With r²SCAN, we obtain for intermetallic Sc2Pd2GaAl3 [Cm] an absorption of a small sphere in water (400 to 700 nm) of 18 μm²/μm³ and an absorption of a small sphere in water (700 to 1350 nm) of 5.2 μm²/μm³. Calculations on Ru3Ir7 [C2/m] with r²SCAN yield an absorption of a small sphere in water (400 to 700 nm) of 6.6 μm²/μm³ and an absorption of a small sphere in water (700 to 1350 nm) of 2.0 μm²/μm³. Calculations on intermetallic TiFeGa2 [P4/mmm] with r²SCAN yield an absorption of a small sphere in water (400 to 700 nm) of 15 μm²/μm³ and an absorption of a small sphere in water (700 to 1350 nm) of 5.0 μm²/μm³. With r²SCAN, we obtain for intermetallic LaAg6Al2 [P4/mmm] an absorption of a small sphere in water (400 to 700 nm) of 26 μm²/μm³ and an absorption of a small sphere in water (700 to 1350 nm) of 3.8 μm²/μm³. With r²SCAN, we obtain for intermetallic Y4Ni2Ga5 [P2/m] an absorption of a small sphere in water (400 to 700 nm) of 20 μm²/μm³ and an absorption of a small sphere in water (700 to 1350 nm) of 5.0 μm²/μm³. With r²SCAN, we obtain for SrRu2Ge2B [P4/mmm] an absorption of a small sphere in water (400 to 700 nm) of 13 μm²/μm³ and an absorption of a small sphere in water (700 to 1350 nm) of 5.4 μm²/μm³. With r²SCAN, we obtain for TiTaNi6 [P-6m2] an absorption of a small sphere in water (400 to 700 nm) of 7.6 μm²/μm³ and an absorption of a small sphere in water (700 to 1350 nm) of 2.3 μm²/μm³. Calculations on MgGa2P2 (magnesium gallium phosphide) [P6_3/mmc] with r²SCAN yield an absorption of a small sphere in water (400 to 700 nm) of 2.5 μm²/μm³ and an absorption of a small sphere in water (700 to 1350 nm) of 0.18 μm²/μm³.